r2SCAN gives dinickel germanide (space group P-1, triclinic) an interband ε_2 at 0.5 eV of 56, an interband ε_2 at 0.75 eV of 51, an interband ε_2 at 1 eV of 40, an interband ε_2 at 1.25 eV of 33, an interband ε_2 at 1.5 eV of 26 and an interband ε_2 at 2 eV of 16.
r2SCAN gives HfZrFeCu (space group F-43m) an interband ε_2 at 0.5 eV of 70, an interband ε_2 at 0.75 eV of 35, an interband ε_2 at 1 eV of 31, an interband ε_2 at 1.25 eV of 25, an interband ε_2 at 1.5 eV of 21 and an interband ε_2 at 2 eV of 16.
r2SCAN gives Sr2MgAu2 (space group P4/mbm) an interband ε_2 at 3 eV of 2.5 and an interband ε_2 at 5 eV of 5.0.
r2SCAN predicts that InAuAg2 (space group I-4m2, tetragonal) has an interband ε_2 at 0.5 eV of 35, an interband ε_2 at 0.75 eV of 37, an interband ε_2 at 1 eV of 11, an interband ε_2 at 1.25 eV of 5.5, an interband ε_2 at 1.5 eV of 6.6 and an interband ε_2 at 2 eV of 11.
r2SCAN predicts that InRh5Y4 (space group P4/mmm, tetragonal) has an interband ε_2 at 0.5 eV of 81, an interband ε_2 at 0.75 eV of 42, an interband ε_2 at 1 eV of 30, an interband ε_2 at 1.25 eV of 20, an interband ε_2 at 1.5 eV of 16 and an interband ε_2 at 2 eV of 11.
r2SCAN gives Zn2Ni9Co (space group P4/mmm, tetragonal) an interband ε_2 at 3 eV of 10 and an interband ε_2 at 5 eV of 5.5.
r2SCAN gives Ta5MgC6 (space group C2/m, monoclinic) an interband ε_2 at 3 eV of 8.1 and an interband ε_2 at 5 eV of 12.
r2SCAN predicts that PdPtAu2 (space group R3m) has an interband ε_2 at 0.5 eV of 56, an interband ε_2 at 0.75 eV of 44, an interband ε_2 at 1 eV of 33, an interband ε_2 at 1.25 eV of 28, an interband ε_2 at 1.5 eV of 26 and an interband ε_2 at 2 eV of 20.
r2SCAN gives Ni4Y2AsP3 (space group P-4m2, tetragonal) an interband ε_2 at 0.5 eV of 60, an interband ε_2 at 0.75 eV of 53, an interband ε_2 at 1 eV of 35, an interband ε_2 at 1.25 eV of 18, an interband ε_2 at 1.5 eV of 17 and an interband ε_2 at 2 eV of 16.
r2SCAN predicts that ZnBi2Ba3O9 (space group P-3m1, trigonal) has an interband ε_2 at 0.5 eV of 1.9, an interband ε_2 at 0.75 eV of 2.4, an interband ε_2 at 1 eV of 2.5, an interband ε_2 at 1.25 eV of 2.4, an interband ε_2 at 1.5 eV of 2.2 and an interband ε_2 at 2 eV of 2.0.
r2SCAN gives Cu2ZrHfSi4 (space group P4mm, tetragonal) an interband ε_2 at 3 eV of 15 and an interband ε_2 at 5 eV of 13.
r2SCAN predicts that Cu4Zn3Ga2 (space group R-3m) has an interband ε_2 at 0.5 eV of 61, an interband ε_2 at 0.75 eV of 39, an interband ε_2 at 1 eV of 32, an interband ε_2 at 1.25 eV of 13, an interband ε_2 at 1.5 eV of 9.7 and an interband ε_2 at 2 eV of 13.
r2SCAN predicts that GaNi9Fe2 (space group P4/mmm, tetragonal) has an interband ε_2 at 0.5 eV of 92, an interband ε_2 at 0.75 eV of 48, an interband ε_2 at 1 eV of 37, an interband ε_2 at 1.25 eV of 40, an interband ε_2 at 1.5 eV of 41 and an interband ε_2 at 2 eV of 29.
r2SCAN gives lanthanum digermanide (space group Cmmm, orthorhombic) an interband ε_2 at 0.5 eV of 44, an interband ε_2 at 0.75 eV of 31, an interband ε_2 at 1 eV of 27, an interband ε_2 at 1.25 eV of 28, an interband ε_2 at 1.5 eV of 21 and an interband ε_2 at 2 eV of 14.
r2SCAN predicts that PdIrRh6 (space group C2/m, monoclinic) has an interband ε_2 at 3 eV of 15 and an interband ε_2 at 5 eV of 4.1.
r2SCAN predicts that Al9Zn2Y3 (space group Immm, orthorhombic) has an interband ε_2 at 0.5 eV of 71, an interband ε_2 at 0.75 eV of 57, an interband ε_2 at 1 eV of 45, an interband ε_2 at 1.25 eV of 37, an interband ε_2 at 1.5 eV of 36 and an interband ε_2 at 2 eV of 31.